First-principles data

GGA-PBEsol run on Si substituting for Mo at the Σ9 (114)[1-10] symmetric tilt grain boundary in bcc Mo, Si boundary coverage Γ = 1/(0.21 nm²), extension normal to the boundary at 0 K with the in-plane lattice clamped, bicrystal with 36 sites, least width 4.5 Å and 14 Å between adjacent boundaries (remark: not checked against measurements; too small to tell from the scatter between runs) finished: theoretical tensile strength change compared with the solute-free boundary = -7.4 %
RPBE run on fcc Cu bicrystal with substitutional Se at its Σ5 (310)[001] symmetric tilt boundary, Se boundary coverage Γ = 1/(0.20 nm²), extension normal to the boundary at 0 K with the in-plane lattice clamped, bicrystal with 40 sites, least width 3.6 Å and 12 Å between adjacent boundaries (remark: not checked against measurements) finished: theoretical tensile strength change compared with the solute-free boundary = -35.5 %